Computed values

r²SCAN with semicore states gives an O atom (bonded to 4 Zn at 1.94 to 2.03 Å) in a-GaZnO (Ga:Zn = 1:5) (sample 4, generated by quenching, no defect introduced) (remark: such values missed their lab check; a learned potential made the glass) a ¹⁷O quadrupole coupling C_Q (eQV_zz/h) of -2.54 MHz.
r²SCAN gives vacancy-mediated migration of Ga in intermetallic Mo₃Al (Pm3̄n, cubic) (starting from Ga_Mo + V_Mo, lowest-energy pair with Ga moved to the Al site) a QTAIM (Bader) net atomic charge of Ga at the saddle point of -0.47 e, a m_Ga at the TS of 0 Bohr magnetons, a transition-state relaxation volume of -1.1 Å^3, a shortest Ga–Mo separation in the transition-state geometry of 2.49 angstrom and a shortest Ga–Al separation in the transition-state geometry of 3.09 angstrom.
HISS gives a Si vacancy with added H near the interface of pseudomorphic Si0.75Ge0.25 on Si(001) (in the silicon, 3.4 Å away from interface 1) (remark: one site in one model; the same calculation in HSE06 missed its lab check) a thermodynamic charge-state transition energy (0/-1) from the valence band top of Si₀.₇₅Ge₀.₂₅ of 0.86 eV.
HSE06-D3(BJ)//r²SCAN+rVV10 with a ωB97M-V cluster correction gives the etch step (*O)3SiF + HF(g) → (*O)2SiF2 + *OH (HF breaking the Si-O back bond) on α-cristobalite SiO₂(101) with 4.9 NH₂ per nm² (simulation box with 1.63 nm² in-plane area) (remark: not checked against measurements; the surface is metastable, as it has a lower form) an E_ads = E(surface + reactant) − E(surface) − E(reactant) of -0.63 eV and an energy change on forming the product from the separated reactants of 0.18 eV.